Compound	Symmetry	System	Method	Remark	Result	expt.
HfTiN$_{2}$	P3m1	Zr dopant on a Hf site (ZrHf) (site 2 of 3), 1-in-12 replacement	DFT (PBE)	-	density of states within about 0.4 eV of the Fermi level 0.368 states/eV per atom	-
(11$\bar{2}$0)-oriented PdInSn surface	P3m1	6.8 Å thick film	DFT (PBE)	-	mean distance to the nearest neighbour 2.686 Å; distance between the film's outermost nuclei 5.284 Å; shortest distance between two atoms 2.636 Å	-
ScZnAlO4	R3m	Sn substituting for Al, 1 in 4	DFT (PBEsol)	-	calculated widest gap near the Fermi level 2.003 eV; calculated gap between filled and empty levels 0.000 eV	-
Mg$_{2}$Zn$_{4}$S$_{3}$Te$_{3}$	P3m1	-	HSE06@PBE	-	calculated widest gap near the Fermi level 1.492 eV; calculated gap between filled and empty levels 1.492 eV	-
Ni$_{3}$Sn$_{2}$	Pnma	-	MACE-MPA-0 (machine-learned potential)	-	formation energy -0.3 eV per atom	Ni3Sn2 (NiAs type, P63/mmc): formation enthalpy = -46.05 kcal/mol (298 K)
α-MoO$_{3}$	-	two-dimensional structure, N = 2 layers	rev-vdW-DF2	-	mean electron effective mass 0.61 electron masses	-
In$_{2}$Ga$_{2}$SSe$_{3}$	P3m1	-	B3LYP	-	calculated band gap 1.5 eV	-
CdHgSe$_{2}$	P3m1	neutral Cd antisite on the Hg site (CdHg), vs. pure elements, 36 atoms/cell	DFT (PBE)	-	formation energy -0.8 eV	-
(010)-oriented SnO$_{2}$ surface	Pbca	14.5 Å thick film	PBE+D3	-	calculated band gap 1.3 eV	SnO2 (phase not stated): band gap = 3.5 eV (approximate value, undoped n-type)
LiBO2	P21/c	(010) surface, 4.4 Å film	AM05	-	electron affinity 1.9 eV	-
epsilon-W$_{2}$C	-	-	DFT (PBE)	-	density of states within about 0.4 eV of the Fermi level 0.560 states/eV per atom	-
(11$\bar{2}$0)-oriented Ge$_{3}$Si$_{3}$C$_{2}$ surface	P3m1	8.4 Å thick film	DFT (PBEsol)	-	work function 4.5 eV	-
In$_{3}$NPSb	P3m1	neutral P antisite on the Sb site (PSb), vs. pure elements, 24 atoms/cell	PET-OMat-S (machine-learned potential)	-	formation energy -0.5 eV	-
(010)-oriented VCoCu surface	Imm2	14.0 Å thick film	DFT (PBEsol)	-	density of states at the Fermi level 1.014 states/eV per atom	-
(110)-oriented WMo$_{6}$ surface	C2/m	8.7 Å thick film	WC	-	density of states within about 0.2 eV of the Fermi level 0.941 states/eV per atom	-
Sc2In2GaN5	Cm	neutral N interstitial, 30-atom cell	HSEsol	-	calculated widest gap near the Fermi level 1.590 eV; calculated gap between filled and empty levels 1.590 eV; net spin moment of the cell 1 μB; largest spin moment on one atom 0.201 μB	-
LaYScAlO$_{6}$	I$\bar{4}$	-	DFT (PBEsol)	-	volume 11 Å³ per atom	-
TiCo	R$\bar{3}$m	-	DFT (PBE)	-	density 6.725 g/cm³; mean distance to the nearest neighbour 2.487 Å; lattice constant a 4.926 Å; lattice constant c 11.29 Å; mean distance from Ti to its 12 nearest neighbours 2.756 Å; mean distance from Co to its 12 nearest neighbours 2.619 Å	-
PtPb$_{4}$	Ccce	-	PET-OMAD-S (machine-learned potential)	-	lowest optical phonon at the zone centre (negative if imaginary) 27.34 cm⁻¹	-
(100)-oriented Ta$_{2}$O$_{5}$ surface	Cmmm	7.7 Å thick film	DFT (PBE)	-	mean distance to the nearest neighbour 1.904 Å; distance between the film's outermost nuclei 6.351 Å; shortest distance between two atoms 1.852 Å	-
(0001)-oriented Na3As-type Rb$_{3}$As surface	P6$_{3}$/mmc	10.9 Å thick film	DFT (PBE)	doubtful	work function 2.0 eV	-
Bi$_{2}$Sb$_{2}$SeTe$_{5}$	Cm	two-dimensional structure, N = 2 layers	PBE+D3(BJ)	doubtful	ionization potential 4.9 eV	-
SiSSe	-	As substituting for Se in a sheet, 1 in 12	DFT (PBE)	doubtful	work function 5.6 eV	-
Sn$_{3}$S$_{2}$Se$_{4}$	R3	two-dimensional structure, 1-layer-thick film	DFT (LDA)	-	mean electron effective mass 0.32 electron masses	-